Formula, Space group, Case, Method, Result
Hf2ZrTiO8, Pmm2, at 15 GPa, PBE, largest Ti–ligand distance in the first coordination shell 1.981 Å; (V − V_0)/V_0 -7.178 %
tantalum titanium silicide TaTi₃Si₄, Pmmm, ε_biax = +1% in the (100) plane, PBE, largest Ti–ligand distance in the first coordination shell 2.954 Å; strain along the (100) plane normal -0.907 %
TiGeSi₂N₄O₂, P1, uniaxially strained by +1% along [010], PBEsol, largest Ti–ligand distance in the first coordination shell 1.917 Å; average strain perpendicular to the loading direction -0.300 %
Ti₄CN₃, C2/m, ε_biax = +1% in the (010) plane, PBE, largest Ti–ligand distance in the first coordination shell 2.179 Å; strain along the (010) plane normal -0.537 %